Simulation summary

amorphous indium gallium zinc oxide (In:Ga:Zn = 1:1:2 in atomic ratio) with interstitial hydrogen, charge +1, as a hydroxyl whose O is bonded to Ga at 1.91 Å, Zn at 2.00 Å, with the next O 2.6 Å from H by r2SCAN (remark: a learned potential made the glass; this method's wavenumbers just missed their lab check) → ν_O-H (harmonic) 3728 cm-1, interatomic distance of the O–H bond 0.968 Å, Q$_{B}$(H) 0.60 e
amorphous indium gallium zinc oxide (In:Ga:Zn = 2:2:1 in atomic ratio) with interstitial hydrogen, charge +1, as a hydroxyl whose O is bonded to Ga at 1.89 Å, Zn at 2.15 Å, with the next O 2.38 Å from H by r2SCAN (remark: a learned potential made the glass; this method's wavenumbers just missed their lab check) → ν_O-H (harmonic) 3728 cm-1, interatomic distance of the O–H bond 0.967 Å, Q$_{B}$(H) 0.58 e